Simulation summary

compound, symmetry, case, theory, remark, result
ordered In0.4Ga0.6As, "C2, monoclinic", "(100)-oriented surface, slab thickness = 4.6 Å", DFT-PBEsol, -, E_vac − EF 4.9 eV
Ge, -, "(111)-oriented surface, 16.6 Å layer with hydrogen surface passivation", DFT-HSE06, -, ionisation energy 4.7 eV
Li2HfF6, P-31m, "(10-10) surface, 17.2 Å film", DFT-PBEsol, doubtful, calculated VBM–CBM gap 7.6 eV
Mg2AsCl, "R3m, rhombohedral", "(11-20)-oriented surface, slab thickness = 6.5 Å", RPBE, -, ionisation energy 4.5 eV
Si2COS, "Cc, monoclinic", "neutral oxygen vacancy defect, periodic cell with 30 atoms", DFT-PBEsol, -, mean radial displacement of the defect's first coordination shell (positive outward) -0.235 Å; max. displacement of host atoms 0.292 Å
Ti2AlN MAX phase, -, "zinc substitutional on aluminum, 12.5% Zn doping", DFT-PBE, -, electronic DOS in a window of about ±0.4 eV centered on the Fermi energy 0.453 states/eV per atom
ReSTe, "F-43m, cubic", -, SevenNet-0+D3(BJ) (machine-learned potential), -, formation energy per atom -0.5 eV/atom
rock-salt LaSe, Fm-3m, "(110) surface, 10.6 Å film", DFT-PBE, -, electronic DOS in a window of about ±0.2 eV centered on the Fermi energy 0.649 states/eV per atom